Task: estimate the r²SCAN result for monoclinic BeK$_2$SiS$_4$ (C2, #5).
Answer: density 2.07 g/cm³, energy above competing phases 11 meV/atom and cohesive energy 4.02 eV/atom

Q: What does HSE06 give for AgPb2BS4 (I-42m)?
A: The calculated band gap is 0.46 eV.

Q: What does r2SCAN+U give for Ba4Co3O9 (Cm)?
A: The volume is 14.3 Å³/atom.

Q: What does r2SCAN+rVV10 give for orthorhombic LaNa$_5$Se$_4$ (I222, #23)?
A: The volume is 29.3 Å³/atom.

Task: estimate the r2SCAN+U result for CoNbCl6 (R-3).
Answer: calculated least direct gap 0.55 eV

Task: estimate the PBE result for triclinic Gd$_3$Na$_2$F$_{11}$ (P1, #1).
Answer: largest atomic moment 6.83 μB, magnetisation 0.35 T and lead of parallel spins over the best other order 0.0 meV per magnetic atom

Task: estimate the r2SCAN+rVV10 result for orthorhombic TlLiTe (Pnma, #62).
Answer: shear modulus 14.4 GPa and Young's modulus 36.6 GPa

Q: What does PBE give for cubic InAu$_2$Nd (Fm$\bar{3}$m, #225) (no spin)?
A: The density is 11.89 g/cm³ and the states at Fermi level is 0.40 per eV per atom.

Q: What does r2SCAN+rVV10 give for hexagonal PtRbP (P$\bar{6}$m2, #187)?
A: The magnetic moment is 0.00 μB/atom.

Q: What does Slack's formula on r2SCAN's elastic constants give for orthorhombic SiNH (Iba2, #45)?
A: The lattice thermal conductivity at 300 K by Slack's formula is 2.3 W/(m K).

Q: What does r²SCAN give for tetragonal strontium metatantalate (P4/mmm, #123)?
A: The density is 7.35 g/cm³ and the cohesive energy is 7.13 eV/atom.

Q: What does r²SCAN give for triclinic VZn$_2$BiO$_6$ (P$\bar{1}$, #2)?
A: The formation energy is -1.92 eV/atom.

Q: What does r2SCAN+U give for Li4AlSbO6 (C2)?
A: The density is 4.25 g/cm³ and the energy above competing phases is -10 meV/atom.

Task: estimate the r2SCAN+rVV10 result for tetragonal cesium copper trichloride (I4/mmm, #139).
Answer: magnetic moment 0.00 μB/atom

Task: estimate the r²SCAN result for monoclinic ZnAg$_2$SiS$_4$ (Pc, #7).
Answer: density 4.36 g/cm³, energy above competing phases -15 meV/atom and cohesive energy 3.58 eV/atom
In the lab, it shows a density of 4.366 g/cm³ (monoclinic, calculated from X-ray cell).

Q: What does r²SCAN give for CsCu2Se3 (Cmcm)?
A: The magnetic moment is 0.00 μB/atom.